Task: estimate the HSE06 hybrid DFT result for the V<sub>O</sub>-C<sub>O</sub> associate in o-HfO<sub>2</sub> [Pca2<sub>1</sub>, orthorhombic] (charge +1, spin 1/2, on the O site with 4 Hf at a mean 2.18 Å and the O site with 4 Hf at a mean 2.18 Å, about C1 symmetry, nucleus: O with 3 Hf at 2.03 to 2.13 Å, 2.78 Å from the atom with the most spin) (remark: this charge is never the stable one; the electron may be partly the host's own).
Answer: isotropic ¹⁷O hyperfine coupling a -12.9 MHz, axial ¹⁷O hyperfine coupling b (A∥ = a + 2b) -6.53 MHz, quadrupole coupling eQVzz/h of ¹⁷O 1.62 MHz, field-gradient asymmetry η 0.38, net spin on the atom (in its Voronoi cell) 0.043 electrons and net s spin on the atom (in its PAW sphere) 0.002 electrons

Q: What does r2SCAN on HSE06 geometries give for the Si<sub>Hf</sub>-La<sub>Hf</sub> associate in hafnon (HfSiO<sub>4</sub>) (charge -2, spin 1/2, about C1 symmetry, nucleus: O with 2 Si at 1.64 to 1.71 Å and 1 La at 2.46 Å, 1.71 Å from the atom with the most spin) (remark: in a test radical the isotropic part was over 25% off the all-electron value)?
A: The isotropic ¹⁷O hyperfine coupling a is -58.9 MHz and the axial ¹⁷O hyperfine coupling b (A∥ = a + 2b) is -5.75 MHz.

Task: estimate the r2SCAN on HSE06 geometries result for the Ga<sub>Al</sub>-C<sub>O</sub> associate in sapphire (Al<sub>2</sub>O<sub>3</sub>) (charge +1, spin 1/2, about C1 symmetry, nucleus: O with 4 Al at 1.85 to 2.17 Å, 2.5 Å from the atom with the most spin) (remark: this charge is never the stable one; in a test radical the isotropic part was over 25% off the all-electron value).
Answer: isotropic ¹⁷O hyperfine coupling a -31.2 MHz and axial ¹⁷O hyperfine coupling b (A∥ = a + 2b) -10.1 MHz

Q: What does r2SCAN on HSE06 geometries give for the Si<sub>Zr</sub>-Ge<sub>Zr</sub> associate in monoclinic ZrO<sub>2</sub> (charge -1, spin 1/2, about C1 symmetry, nucleus: O with 1 Ge at 1.85 Å and 2 Zr at 2.07 to 2.17 Å, 1.85 Å from the atom with the most spin) (remark: this charge is never the stable one; in a test radical the isotropic part was over 25% off the all-electron value)?
A: The isotropic ¹⁷O hyperfine coupling a is -53.6 MHz and the axial ¹⁷O hyperfine coupling b (A∥ = a + 2b) is -14.6 MHz.

Task: estimate the HSE06 hybrid DFT result for Ca on Ga's site next to a vacancy of Ga in β-Ga2O3 [C2/m] (charge -1, spin 1/2, on the Ga site with 4 O at a mean 1.84 Å and the Ga site with 6 O at a mean 2.00 Å, about C1 symmetry, nucleus: O with 3 Ga at 1.83 to 1.95 Å, 2.56 Å from the atom with the most spin).
Answer: isotropic ¹⁷O hyperfine coupling a -4.33 MHz, axial ¹⁷O hyperfine coupling b (A∥ = a + 2b) -2.31 MHz, quadrupole coupling eQVzz/h of ¹⁷O 6.99 MHz, field-gradient asymmetry η 0.16, net spin on the atom (in its Voronoi cell) 0.011 electrons and net s spin on the atom (in its PAW sphere) 0.001 electrons

Q: What does PBEsol on HSE06 geometries give for Hf<sub>Mg</sub> in MgO (charge 0, spin 1, about C2h symmetry, nucleus: O with 5 Mg at 2.04 to 2.13 Å and 1 Hf at 2.19 Å, 2.19 Å from the atom with the most spin, mean of 2 alike) (remark: another electronic state than HSE06's; not a gapped ground state in this method)?
A: The isotropic ¹⁷O hyperfine coupling a is -17.4 MHz, the axial ¹⁷O hyperfine coupling b (A∥ = a + 2b) is -3.67 MHz, the quadrupole coupling eQVzz/h of ¹⁷O is -0.91 MHz and the net spin on the atom (in its Voronoi cell) is 0.080 electrons.

Q: What does HSE06 hybrid DFT give for C on Si's site next to interstitial Na in alpha-quartz SiO2 [P3221] (charge 0, spin 1/2, about C1 symmetry, nucleus: O with 1 C at 1.38 Å, 1 Si at 1.65 Å and 1 Na at 2.28 Å, 1.38 Å from the atom with the most spin)?
A: The isotropic ¹⁷O hyperfine coupling a is -12.1 MHz, the axial ¹⁷O hyperfine coupling b (A∥ = a + 2b) is -15.2 MHz, the quadrupole coupling eQVzz/h of ¹⁷O is -9.02 MHz, the field-gradient asymmetry η is 0.52, the net spin on the atom (in its Voronoi cell) is 0.079 electrons and the net s spin on the atom (in its PAW sphere) is 0.002 electrons.